gaseous MnCp(CO)(OH2), name: aqua(carbonyl)(cyclopentadienyl)manganese / PBE0-D3(BJ)//ωB97X-D3(BJ) (remark: not checked against measurements) / anion vertical detachment energy (the anion is in loosely held pieces): 1.34 eV